Compound, Space group, System, Functional, "r_min(C–Se), charge state q = +2 [Å]", "r_min(C–Se), charge state q = +1 [Å]", "r_min(C–Se), charge state q = 0 [Å]", "r_min(C–Se), charge state q = -1 [Å]"
ordered Mg0.125Zn0.875Se, "F-43m, cubic", "C_i, atomically ordered alloy", DFT (r2SCAN), 1.87, 1.76, 1.83, 1.89